Calculations on δ′-Al3Li (Pm-3m, cubic) (r2SCAN lattice parameters and atomic positions) with r2SCAN + Boltzmann transport with a constant mean free path (remark: this method missed its lab check; the mean Hall coefficient's sign depends on the scattering that is assumed; the bands' parts of the mean Hall coefficient nearly cancel, so unequal scattering could change even its sign) yield a 295 K ordinary Hall coeff. (low field, − for electrons, + for holes) of -0.093 ×10⁻¹⁰ m³/C.
Calculations on a neutral Ne atom interacting with a neutral Sc atom in vacuum (b = 0 trajectory on the lowest electronic state found, as a function of relative translational energy) with scalar-relativistic CCSD(T) (remark: not checked against measurements) yield a closest-approach distance at 1 eV of 1.955 angstrom, a closest-approach distance at 3 eV of 1.658 angstrom, a closest-approach distance at 10 eV of 1.381 angstrom, a closest-approach distance at 30 eV of 1.122 angstrom, a closest-approach distance at 100 eV of 0.813 angstrom and a closest-approach distance at 300 eV of 0.591 angstrom.
With r2SCAN+rVV10//rev-vdW-DF2, we obtain for AlCl adsorbed on Co(0001) (surface cell area 0.85 nm²) (remark: not checked against measurements; its magnetic state may differ from rev-vdW-DF2's) an integral adsorption energy per adsorbate at 5.9 nm⁻² (negative if bound) of -3.14 eV, an integral adsorption energy per adsorbate at 7.1 nm⁻² (negative if bound) of -3.16 eV, an integral adsorption energy per adsorbate at 8.2 nm⁻² (negative if bound) of -3.18 eV, an integral adsorption energy per adsorbate at 9.4 nm⁻² (negative if bound) of -3.21 eV and an integral adsorption energy per adsorbate at 10.6 nm⁻² (negative if bound) of -3.03 eV.
Calculations on one H2 molecule in amorphous SiO2 network (closest guest–host pair H···O at 2.18 Å, in one cell's bottleneck, bounded by a ring of 9 Si plus 9 O and centred 2.25 Å from the nearest atom of the glass without the guest) with r2SCAN+rVV10 (remark: not checked against measurements; a learned potential made the glass) yield an ETS − E_gas for permeation (TS: highest point of the easiest path through the glass, gas: free-gas reference state) of 0.31 eV, a migration barrier from the lowest-energy site to the highest saddle point on the most favorable path through the glass of 0.42 eV and a ZPVE contribution to the permeation energy barrier of 0.11 eV.
Calculations on Heusler AlNbRu2 (r2SCAN lattice parameters and atomic positions) with LAK + Boltzmann transport with a constant mean free path (remark: not checked against measurements; its Fermi surface is small, so slight doping could change this greatly; it has a gap, or nearly one, in some functional, so may be no metal) yield a transverse Lorentz-force magnetoresistance Δρ/ρ (mean over three axes, B × MFP = 100 T nm) of 6.6 %, a transverse Lorentz-force magnetoresistance Δρ/ρ (mean over three axes, B × MFP = 1000 T nm) of 360 %, a relative resistivity change from orbital motion in a longitudinal magnetic field, averaged over three axes at Bℓ = 100 T nm of 0.52 % and a relative resistivity change from orbital motion in a longitudinal magnetic field, averaged over three axes at Bℓ = 1000 T nm of 1.8 %.
Calculations on La-doped wurtzite AlN with La on 8.33% of cation sites ((0001) thin film, in-plane biaxial strain -1%, one Al44La4N48 quasirandom supercell, homogeneous ferroelectric switching along the path through the planar h-BN-like configuration) with r2SCAN+rVV10 yield a saddle-point volume per cation site of 21.28 Å^3, a c/a at the transition state of 1.576 and a computed band-gap energy (at the transition state) of 3.1 eV.
With DFT-r2SCAN, we obtain for an O atom (bonded to 2 Ga and 1 Zn at 1.82 to 1.96 Å) in low-density amorphous InGaZnO4 (5.53 g/cm³) (non-defective cell, melt-quench realization 8) (remark: such values missed their lab check; a learned potential made the glass) a ¹⁷O quadrupole coupling C_Q (eQV_zz/h) of 4.31 MHz and a quadrupole asymmetry parameter η of 0.71.
With r2SCAN+rVV10, we obtain for P21/c ZrO2 with 3.12% of the cations replaced by Ca, charge-balanced by O vacancies at 1.56% site concentration (in-plane lattice fixed to the polar phase's (111) plane at +1% biaxial strain, most stable orientation of this phase, one Zr31CaO63 special quasirandom structure) (remark: not checked against measurements) a ΔE relative to the polar Pca2_1 film of 24.8 meV per formula unit.
Calculations on aniline adsorbed on Si(100)-(2×1), with one Cl on each dimer atom (molecular adsorbate, areal density 0.85 nm⁻²) with r2SCAN+rVV10 yield a d_min(C_ads···Cl_surf), nonbonded of 3.35 angstrom.
Calculations on the reaction O-H* + Hf(MeCp)2Me(OMe) → O-Hf(MeCp)2Me* + MeOH (Hf(MeCp)2Me(OMe) = methoxo(methyl)bis(methylcyclopentadienyl)hafnium) at a full inhibitor layer of butylphosphonic acid (bound by BuPO3H2 + OH* → PC4H10O3* + H2O; 3.3 per nm²), less one molecule per cell, on a-HfO2 (6.7 OH/nm²) (A = 1.19 nm², P = 10 Pa) with transition-state theory on HSE06-D3(BJ)//r2SCAN+rVV10 (remark: not checked against measurements; a product has no bond to the surface, and might desorb; from a constrained structure, not a true saddle; one patch of a glass that a learned potential made; with estimated vibrations) yield a log10 of the site-normalised net rate (s⁻¹) at 150 °C, parallel reactions not considered of -1.9, a log10 of the site-normalised net rate (s⁻¹) at 250 °C, parallel reactions not considered of -1.8 and a log10 of the site-normalised net rate (s⁻¹) at 350 °C, parallel reactions not considered of -2.2.
With rev-vdW-DF2, we obtain for the band of the umbrella of CH3 bonded to Si (3 modes per cell) at the reacting site after the step Ge-H* + SiMe3(NMe2) → Ge-SiMe3* + HNMe2 on Ge(100)-(2×1), with one H on each dimer atom (1.3 nm² cell) (remark: the product may have lower forms) a harmonic freq. (intensity-weighted avg.) of 1227 1/cm.
With DFT-r2SCAN, we obtain for a N self-interstitial (N_i) in beta-silicon nitride (defect charge -1, C1 point symmetry) (remark: the structure may be metastable in r2SCAN; the defect has a further local mode, which wasn't calculated) a nitrogen–nitrogen bond distance in the defect centre of 1.541 angstrom and a net spin magnetic moment of 0 μB.
With r2SCAN+rVV10, we obtain for a freestanding Hf0.5Zr0.5O2 membrane with (010) faces and 6 cation layers, derived from the polar oIII polymorph (Pca2_1) (alternating hafnium and zirconium planes, polar along c, 1 by 2 cell, both faces bare) (remark: the same calculation in HSE06 missed its lab check; it may have no barrier to the lower form; only metastable; the k-mesh can miss a band edge) an ionisation energy I from bulk Ev (mean of top and bottom faces) of 7.73 eV.
Calculations on acetylacetone (enol) adsorbed on Si0.5Ge0.5(100)-(2×1), with one H on each dimer atom (coverage 0.82 per nm², intact) with RPBE-D3//r2SCAN+rVV10 (remark: not checked against measurements; one random arrangement of the alloy; at best metastable, as a reacted form is lower in r2SCAN+rVV10) yield an adsorption energy E_ads (negative = exothermic) of -0.33 eV.
Calculations on C15 TaV2 (r2SCAN lattice parameters and atomic positions) with DFT-PBEsol yield a mean Fermi velocity vF of 2.14 ×10⁵ m/s.
Calculations on a C atom (in C2H6Al; bonded to 3 H and Al) of reacted AlMe2Cl (split into C2H6Al (on Al and O) and Cl (on Al)) on clean amorphous Al2O3 (0.90 nm⁻² coverage) with r2SCAN on r2SCAN+rVV10 geometries (remark: one small patch, and a learned potential made the glass; other products may be lower) yield a net Bader charge of the carbon atom in the ground state of -0.75 e, a C Bader charge (core-hole state, incl. hole charge) of -1.38 e and a Bader electrons gained by the adsorbate upon core-hole creation (overestimates the charge transfer) of 0.12.
With PBEsol ΔSCF on r2SCAN geometries, we obtain for the complex formed by the In vacancy and a N-on-O substitution (V_In–N_O) in bixbyite indium(III) oxide (charge +2, on the In site with 6 O at 2.13 to 2.23 Å, atom: In with 5 O at 2.07 to 2.17 Å, 2.3 Å from the defect) (remark: such values missed their lab check, which had only other elements) a ΔEB(In 3d) relative to the same site in the perfect lattice of 1.06 eV and a ΔEB(In 3d) relative to the perfect-crystal In site average of 1.07 eV.
With harmonic transition-state theory on RPBE//rev-vdW-DF2, we obtain for the reaction IrCp(CO)2* + H* → Ir(CO)2* + CpH* on Ir(111) (remark: the saddle is only one stage's, and another may be higher; a lower path, on which other bonds change too, may exist; DFT didn't follow the whole path) a log10 k_fwd (s⁻¹ per site, unit coverages) at 200 °C of 1.8, a log10 k_fwd (s⁻¹ per site, unit coverages) at 300 °C of 3.9, a log10 k_fwd (s⁻¹ per site, unit coverages) at 400 °C of 5.3 and a common logarithm of the rate constant of the back reaction in s⁻¹ per site, at 300 °C and unit coverages of 2.7.
Calculations on the gas-phase reaction La(NMe2)3 → LaH(NMe2)2 + MeN=CH2 with r2SCAN-D4//PBE0-D3(BJ) (remark: not checked against measurements; the saddle lies below the separated products) yield a one-step enthalpic barrier at 298 K of 111.9 kJ mol⁻¹.
With HSE06 on r2SCAN geometries, we obtain for an O atom (bonded to 1 In and 3 Zn; 3.52 Å from the defect) at an O vacancy holding one H (charge -1; as H on metal; the missing O was bonded to 1 In and 3 Zn; nearest metals In at 1.4 Å, Zn at 1.8 Å, Zn at 2.1 Å, Zn at 2.7 Å and Zn at 3.3 Å) in amorphous indium-zinc oxide (1:3 In:Zn) (remark: such values missed their lab check; a learned potential made the glass; it may ionize in a larger cell; metals trap two of the electrons, and in HSE06 such forms are almost never as stable as charge +1; the sign means little, as η is near 1) a ¹⁷O quadrupole coupling C_Q (eQV_zz/h) of -2.48 MHz.
With ωB97M-V/C-PCM//B3LYP-D4, we obtain for aqueous-phase scission of the silicon–nitrogen bond in Si(OH)3-NHCH3 (a molecular model for SiCN) by HF (plus 3 explicit H2O, etchant conc. 1 M, proceeding associatively) (remark: this method missed its lab check; ωB97M-V's Si-N barriers are far below those from measured etch rates) a largest free energy barrier at 25 °C measured from the reactants or any preceding minimum of 20.2 kJ mol⁻¹ and a log10(k_Eyring/s⁻¹) per bond at 25 °C with 1 mol/L etchant of 9.3.
With ωB97X-D3(BJ), we obtain for the transition state of the gas-phase oxidative addition Rh(EtCp) + NH3 → RhH(EtCp)(NH2) (on the S = 1 surface) a breaking N–H bond length of 1.56 angstrom, a bond order (Mayer) of the N–H bond undergoing cleavage of 0.39, a d(Rh–N) of the forming bond of 2.00 angstrom, a Mayer bond index for the forming Rh-N bond of 0.66, a d(Rh–H) of the forming bond of 1.60 angstrom and a Mayer bond index for the forming Rh-H bond of 0.60.
Calculations on N on O's site in amorphous In-Ga-Zn oxide (In:Ga:Zn = 2:1:1) (at an O site originally bonded to Ga at 1.83 Å, Ga at 1.88 Å, In at 2.12 Å) with HSE06 (relaxed in HSE06) (remark: a learned potential made the glass; not checked against measurements, and a related check on crystals missed; the RPA puts such levels lower in energy; one site in one model) yield a (+1/−1) level's depth below the conduction band minimum of 0.71 eV.
Calculations on a freestanding 1.88-nm-thick (0001)-oriented thin film of tantalum mononitride (TaN) (P-6m2, hexagonal) (thickness 13 atomic layers, two Ta-terminated surfaces, T = 300 K, I ∥ [1-100]) with DFT-r2SCAN (remark: not checked against measurements; magnetic here, unlike the bulk, perhaps spuriously; functionals differ widely on its moments; another spin state competes) yield a ballistic conductance per width G/W at -0.2 eV relative to the Fermi level of 9.96 G₀/nm, a ballistic conductance per width G/W at -0.1 eV relative to the Fermi level of 8.05 G₀/nm, a ballistic conductance per width G/W at +0.1 eV relative to the Fermi level of 5.77 G₀/nm and a ballistic conductance per width G/W at +0.2 eV relative to the Fermi level of 5.27 G₀/nm.
Calculations on electron ionization of gaseous InH(OH) with neutral loss of InH to leave OH⁺ and 2 free electrons with CCSD(T)//ωB97X-D3(BJ) (remark: not checked against measurements) yield a thermochemical threshold Eth(0 K) of 15.32 eV.
Calculations on the gas-phase reaction ScH3 + NH3 → ScH2(NH2) + H2 with ωB97M(2)//PBE0-D3(BJ) (remark: not checked against measurements) yield a reaction enthalpy at 298 K of -122.4 kJ mol⁻¹.
With PBEsol ΔSCF on HSE06 geometries, we obtain for an O atom (bonded to 3 Al at 1.71 to 1.85 Å; 5.3 Å into the amorphous Al2O3 from the interface) in a stack of Al2O3/In0.5Ga0.5As(110) interface (remark: atoms' shifts narrowly missed their lab check; one small model of the interface; the alloy is an ordered stand-in) an O 1s chemical shift from the average binding energy in the bulk-like region of the amorphous Al2O3 of -0.07 eV, an initial-state contribution to the O 1s core-level shift relative to the mean line inside the amorphous Al2O3 of -0.06 eV and a final-state screening component of the O 1s XPS shift from the mean line in the bulk-like region of the amorphous Al2O3 of -0.01 eV.
With r2SCAN+rVV10, we obtain for SiMe3(NMe2) adsorbed on bare Cu(100) (coverage 0.99 per nm², intact) an adsorption-induced deformation energy of the surface of 0.14 eV, a distortion energy of the adsorbate, E_dist,ads of 0.19 eV, an adsorbate-slab interaction energy, excluding deformation energies of -1.40 eV and a nonlocal dispersion component of E_ads of -0.60 eV.
With binary-encounter-Bethe (BEB) theory on Hartree-Fock orbitals with an ωB97M-V threshold, we obtain for gaseous AuMe(PMe3) (name: methyl(trimethylphosphine)gold) (remark: not checked against measurements; Hartree-Fock's electronic state may differ from DFT's) a total ionization cross section at an incident electron energy of 10 eV of 0.464 Å², a total ionization cross section at an incident electron energy of 12 eV of 1.27 Å², a total ionization cross section at an incident electron energy of 15 eV of 3.32 Å², a total ionization cross section at an incident electron energy of 20 eV of 7.91 Å², a total ionization cross section at an incident electron energy of 30 eV of 14.6 Å² and a total ionization cross section at an incident electron energy of 50 eV of 20.1 Å².
Calculations on CH3C(CH)CH2* → CH3C(CH)CH* + H* on the Si-terminated Mo3Si(110) surface with RPBE//rev-vdW-DF2 yield an ETS − EIS, with the adsorbed reactant as initial state of 0.56 eV.
Calculations on normal Zn-O bond near the interface of a-HfO2 on a-InGaZn4O7 (0.2 Å into the amorphous HfO2 from interface 1, total charge 0, reaction: Zn-O + H2 → Zn-H + H-O) with DFT-r2SCAN (remark: one path at one site in one model; an end point may not be fully relaxed; the reactants have a lower arrangement; not checked against measurements) yield a ΔEIS vs. neutral site + H2(g) of 1.94 eV.
With DD-PBE0 on HSE06 geometries, we obtain for Fe on Ga's site next to a vacancy of N in wurtzite GaN (P63mc) (charge +1, spin 5/2, about Cs symmetry, nucleus: Fe with 3 N at 1.93 to 1.94 Å, part of the defect and with the most spin) (remark: transition-metal guests' couplings missed their lab check; the orbital term is left out, and may be large) an isotropic component of the ⁵⁷Fe A tensor of -10.5 MHz and an anisotropic ⁵⁷Fe hyperfine coupling constant b (A∥ = a + 2b) of -0.90 MHz.